Simulation summary

(100)-oriented Si₀.₅Ge₀.₅ in the 2×1 dimer reconstruction with one chemisorbed H at every dimer atom, C atom (in CF2; bonded to 2 F, and to Si and Ge of the surface) of reacted CF2 (inserted into a surface Ge-Si bond), coverage 0.82 per nm² by r2SCAN ΔSCF on r2SCAN+rVV10 geometries (remark: one random arrangement of the alloy; other products may be lower) -> C 1s BE (vs. E_vac of the adsorbate-free surface, one-point calibration to experiment) 292.12 eV
low-density amorphous InGaZnO₄ (5.24 g/cm³), O atom (bonded to 1 In, 1 Ga and 1 Zn; 2.92 Å from the defect) at an O vacancy holding two H (charge 0; as two H on metals; the missing O was bonded to 1 In, 1 Ga and 1 Zn; nearest metals Ga at 1.7 Å, Zn at 1.8 Å, In at 2.7 Å, Zn at 2.8 Å and In at 3.5 Å) by HSE06 on r2SCAN geometries (remark: such values missed their lab check; a learned potential made the glass) -> C_Q (e²qQ/h) of ¹⁷O 4.88 MHz
a-Ga-Zn-O (Ga:Zn = 2:1) containing an H_i defect, charge -1, with H bonded to Zn at 1.72 Å, Zn at 1.73 Å, and 2.65 Å from the nearest O by DFT (r2SCAN) (remark: a learned potential made the glass; this method's wavenumbers just missed their lab check) -> ω_max of H (harmonic) 1403 cm^-1, Q_B(H) -0.46 e
near-interface Si vacancy in a pseudomorphic Si₀.₇₅Ge₀.₂₅/Si(001) heterostructure, 3.4 Å into the Si from interface 1, at a site bonded to 4 Si by DFT (r2SCAN) (remark: one site in one model; one charge is only metastable; the same calculation in HSE06 missed its lab check) -> (+2/+1) charge transition level above the VBM of Si₀.₇₅Ge₀.₂₅ -0.26 eV
a vacancy of O at the 180° domain wall on (010) in polar orthorhombic (Pca21) HfO2, with the tetragonal pattern reversed and the polar layers in register, which is locally Pbca, at +1% biaxial strain across the polar axis, charge 0, defect at (0.25, 0.75, 0.25) of the non-polar parent's cell, 3-fold O site, one defect per 53 Å² of wall by LDA on r2SCAN+rVV10 geometries (remark: not checked against measurements) -> trapping energy of the defect at the domain wall, positive if attractive 0.015 eV, absolute energy difference between the two domains 0.001 eV
one Na atom on free-standing monolayer 1T-HfS2 with one S vacancy in the upper face by RPBE on r2SCAN+rVV10 geometries (remark: the same calculation in r2SCAN+rVV10 missed its lab check; a site away from the opening is lower) -> adsorption energy at the most stable site, relative to the isolated atom (positive = bound) 1.71 eV, lowest-energy-site energy with respect to an adatom on the pristine monolayer 0.32 eV
AlN(101̄0) with adsorbed NH₂ (one per top Al) and H (one per top N), reaction N-H* + AlMe2(OiPr) → N-AlMe(OiPr)* + CH4 (first ligand exchange), 0.93 nm² cell by HSE06-D3(BJ)//r2SCAN+rVV10 (remark: r2SCAN+rVV10 missed its lab check on barriers; a higher saddle may lie on the way; other bonds change too) -> barrier height referenced to the adsorbed state 1.21 eV, transition-state energy relative to the separated reactants -0.65 eV, reverse reaction barrier relative to the adsorbed product state 2.11 eV
cubic silver (Ag) in Fm3̄m, unsupported (111) film with a thickness of 1.42 nm, made, 6 atomic layers, 300 K, current along [10-1] by PBEsol on rescaled r2SCAN geometries (remark: not checked against measurements) -> Sharvin conductance per unit width 16.7 G₀/nm, Sharvin conductance per unit area 0.923 ×10¹⁵ S/m², per-area ballistic conductance ratio (G/A)/(G/A)_bulk 0.998, electrical conductivity normalized to the bulk value for the same constant relaxation time 0.949
clean Ru(0001) vs. amorphous HfO₂ with 6.7 OH/nm², initial uptake of tetrakis(dimethylamido)hafnium after the inhibitor 1,3-dimethylimidazol-2-ylidene (100 Pa; a full layer wherever it stays), precursor at 10 Pa by transition-state theory on optB88-vdW//r2SCAN+rVV10 (no better than guessing on published processes) (remark: r2SCAN+rVV10 missed its lab check on sticking probabilities; first steps on ideal surfaces, not a film's selectivity; one patch of a glass that a learned potential made; this approach missed its lab check on selectivity; uptake on Ru(0001) is rough) -> log10 of the ratio of the uptake rate on Ru(0001) to that on HfO₂ at 150 °C -35.4, log10 of the ratio of the uptake rate on Ru(0001) to that on HfO₂ at 250 °C -30.7, log10 of the ratio of the uptake rate on Ru(0001) to that on HfO₂ at 350 °C -27.4
hydroxylated (101) face of α-cristobalite SiO₂ with 4.9 OH nm⁻² present as single silanols, band of the Si-O stretch of OH bonded to Si (mixed with the motion of the slab's own bonds; bend of OH bonded to Si; the higher in wavenumber of 2 such; one mode per cell), 1.6 nm² cell by rev-vdW-DF2 -> mean length of the bonds involved in the stretch 1.644 Å
a single Cu adatom on two layers of pseudomorphic W on Mo(110) by DFT (PBEsol) (remark: the same calculation in r2SCAN+rVV10 missed its lab check on metal adatoms; the added element's arrangement is assumed) -> adsorption energy relative to the free atom (negative = bound) -3.820 eV
homogeneous gas reaction in which ReF₆ and Al(CH₃)₃ swap ligands to yield Re(CH₃)F₅ and Al(CH₃)₂F by PBE0-D3(BJ)//ωB97X-D3(BJ) (remark: not checked against measurements; strong spin-orbit coupling is left out) -> enthalpic barrier at 298 K from infinitely separated reactants along the doublet reaction path 17.5 kJ/mol
AlNb₂C MAX phase in P6₃/mmc by r2SCAN + Boltzmann transport with electron-phonon scattering (remark: this method missed its lab check) -> phonon-limited electrical resistivity along a at 295 K 11.9 μΩ-cm, phonon-limited electrical resistivity along c at 295 K 58.6 μΩ-cm, phonon-limited ρ (295 K, from direction-averaged σ) 16.2 μΩ-cm, electron mean free path at 295 K, ρλ/ρ_ph 7.96 nm
AlMe2(OiPr) adsorbed on fluorinated monoclinic ZrO2(-111), with 18.0 F per nm², coverage 0.75 per nm², intact by rev-vdW-DF2//r2SCAN+rVV10 (remark: not checked against measurements; counts from the monomer, though the vapour can be largely dimers; the surface is metastable, as it has a lower form; a bond of the surface opens) -> adsorbate binding energy E_b (more negative = stronger binding) -1.78 eV
wurtzite AlN with In on 8.33% of the cation sites and Y on 8.33% of the cation sites, stress-free, one quasi-random Al40In4Y4N48 cell by DFT (r2SCAN) (remark: the same calculation in r2SCAN+rVV10 missed its lab check) -> ε_xx^∞ (x ⊥ c) 4.65, ε_∞ parallel to c 4.81
hydrogenated amorphous SiC with 42 atomic percent hydrogen (simulated as Si₄₀C₄₄H₆₀), reaction Si-H + NH3 → Si-NH2 + H2 of one molecule with one Si-H bond, at one 1.48 Å bond picked as typical, with the attacked Si bonded to 1 H, 1 C and 2 Si, and the leaving H to 1 Si by r2SCAN+rVV10 (remark: the glass is a bond-switching model) -> zero-point correction ΔE_ZPE for the intact molecule adjacent to the bond before reaction (vs. isolated molecule and pristine glass) 0.07 eV, vibrational zero-point term in the reaction energy (starting from the free molecule and the gas-free glass, ending with the by-product as free gas) -0.17 eV
perovskite (SrTiO₃)_8 containing 6 Sr-site Y and 6 Ti-site Al, one quasi-random cell, stress-free, space group Pm, pseudocubic axes a ≤ b ≤ c by DFT (LDA) (remark: not checked against measurements; omits the quantum motion that keeps real SrTiO3 non-polar; includes local shifts around the defects) -> average polar shift of Ti in the a direction 0.000 Å, average polar shift of Ti in the b direction 0.019 Å, site-averaged Ti polar displacement δ_c 0.010 Å, ionic polarisation (point-charge model, formal valences) 1.1 μC/cm2
amorphous La₂O₃/amorphous SiO₂ heterostructure, O atom (bonded to 2 Si at 1.67 Å and 1 La at 2.76 Å; 2.5 Å into the amorphous SiO2 from the interface) in a stack by HSE06 ΔSCF (remark: atoms' shifts narrowly missed their lab check; one small model of the interface; includes this model's interface dipole) -> O 1s XPS peak shift towards higher binding energy from the average position inside the amorphous La₂O₃ 4.36 eV
Zr at the Σ17 (410)[001] symmetric tilt grain boundary in fcc Cu, substituting for Cu 2.7 Å from the boundary plane, one solute atom per 0.79 nm² by DFT (r2SCAN) (remark: this method missed its lab check) -> ΔE_seg (bulk Cu substitutional reference, negative = exothermic segregation) -0.40 eV
CoH adsorbed on Al/Co-terminated CoAl(110) by optB88-vdW//rev-vdW-DF2 (remark: the same calculation in rev-vdW-DF2 missed its lab check) -> formation energy relative to Co(s) and H₂(g) 0.61 eV
pristine W(110), TiCl4 adsorbed, 1.13 nm² cell by transition-state theory on rev-vdW-DF2//r2SCAN+rVV10 (remark: this method missed its lab check on desorption) -> Arrhenius activation energy of molecular desorption at 250 °C 3.29 eV, log10 of the rate coefficient for molecular desorption in s⁻¹ at 150 °C -21.8, log10 of the rate coefficient for molecular desorption in s⁻¹ at 250 °C -14.3, log10 of the rate coefficient for molecular desorption in s⁻¹ at 350 °C -9.3, log10 of the rate coefficient for molecular desorption in s⁻¹ at 450 °C -5.6
decomposition of the SiCl adsorbate to Cl and Si adatoms on rhodium (211) by RPBE//rev-vdW-DF2 -> activation energy from the adsorbed reactant 0.67 eV
AlMe2Cl adsorbed on bare β-Si3N4(10-10), coverage 0.76 per nm², reacted: split into AlCH3 (on N), CH3 (on Si) and Cl (on Si), 1 Al-C and 1 Al-Cl bonds opened by rev-vdW-DF2//r2SCAN+rVV10 (remark: not checked against measurements; counts from the monomer, though the vapour can be largely dimers) -> E_ads for reactive adsorption from the gas phase (negative if exothermic) -7.01 eV
Ru(OH)* → Ru* + OH* on the Ru(101̄5) surface by rev-vdW-DF2 (remark: this method missed its lab check) -> activation energy from the adsorbed reactant 0.54 eV
shorted metal-ferroelectric-metal structure of Pca2_1 ZrO₂(001) with Pt(111) as top and bottom electrodes, 8 cation planes thick, fcc Pt strained to fit the film, abrupt single-domain model, polarization counted from cubic fluorite by PBEsol with a finer k-mesh on r2SCAN+rVV10 geometries (remark: the same calculation in HSE06 missed its lab check; the electrode is strained by up to 5.3%; an electrode reconstructed) -> Schottky barrier for electrons Φ_Bn (P away from the contact) 2.29 eV, E_C − E_F at the interface that the polarisation points towards 2.37 eV, hole Schottky barrier height with polarization pointing away from the interface 1.53 eV, p-type Schottky barrier with polarisation pointing towards the interface 1.44 eV
beta-gallium oxide, O vacancy, threefold (two octahedral Ga neighbors) O site, charge +2, no free-carrier scattering, averaged over directions by PBEsol (partly with r2SCAN force constants) + T-matrix and Boltzmann transport (remark: the same calculation in r2SCAN missed its lab check on dopants that give free carriers; the defect's scattering is probably a little low; a lower structure may have been missed; this charge state may not be the stable one) -> defect concentration giving Δκ_L/κ_L,0 = −10% at 300 K 2e+19 per cm³, defect concentration giving Δκ_L/κ_L,0 = −50% at 300 K 3.2e+20 per cm³
gas-phase reaction Si(CH3)3(OCH3) + SiH3OH → Si(CH3)3(OSiH3) + CH3OH, second reactant: a molecular model of a lone silanol, in its smallest model; surface modeled: silica by PBE0-D3(BJ)//ωB97X-D3(BJ) (remark: not checked against measurements) -> enthalpy of reaction at 298 K -19.1 kJ/mol
gaseous SiF(OEt), name: ethoxofluorosilicon by ωB97M-V//ωB97X-D3(BJ) -> energy change of the cation on relaxation from the neutral geometry -0.67 eV
diamond (carbon), point defect Os(C), net spin 0 μB at charge 0 and 1 μB at charge -1 by hybrid DFT (HSE06) (remark: such barriers missed their lab check, and real ones can be far lower) -> classical e⁻ capture barrier (CCD curve crossing, q_initial = 0) 0.00 eV, activation barrier for capture of an electron at charge 0, Marcus model 0.00 eV
a-InGaZnO (In:Ga:Zn = 1:1:4), O atom (neighbours Ga at 1.85 Å (which has 3 O), Ga at 1.85 Å (4 O), Zn at 1.99 Å (4 O); 3.13 Å from the defect) at an O vacancy (charge +1; the missing O was bonded to 1 Ga and 2 Zn; nearest metals Ga at 1.8 Å, Zn at 2.0 Å, Zn at 2.3 Å, Zn at 3.1 Å and Zn at 3.1 Å) by DFT (r2SCAN) (remark: not checked against measurements; a learned potential made the glass; this form is never the stable one in HSE06) -> ¹⁷O isotropic hyperfine coupling constant -42.5 MHz, principal value of A(¹⁷O) with the smallest magnitude -32.1 MHz, intermediate-magnitude principal value of the ¹⁷O hyperfine tensor -32.3 MHz, largest-magnitude principal component of the oxygen-17 hyperfine interaction -63.1 MHz
cubic strontium titanate, point defect Naᵢ by r2SCAN with HSE06 band edges (remark: a lower state may be missing) -> highest stable charge q 1 e, q_min (lowest stable charge state) 0.00 e
gaseous As(NH2)2, name: diamidoarsenic by PBE0-D3(BJ)//ωB97X-D3(BJ) (remark: not checked against measurements) -> vertical ionization energy 7.03 eV, adiabatic ionization potential 6.39 eV, adiabatic electron affinity (AEA) 0.52 eV, vertical photodetachment energy of the anion 0.85 eV